First-principles data

amorphous phase of InGaZnO4 (270 K/ps quench), Ga atom (bonded to 4 O; 2.54 Å from the defect) at interstitial H (charge -1; as H on metal; nearest metals Ga at 1.7 Å, In at 2.3 Å, Ga at 2.5 Å, Ga at 2.6 Å and Zn at 3.1 Å); HSE06 on r2SCAN geometries (remark: such values missed their lab check; a learned potential made the glass; usually not the lowest form at this charge); ⁷¹Ga quadrupolar coupling constant C_Q -12.2 MHz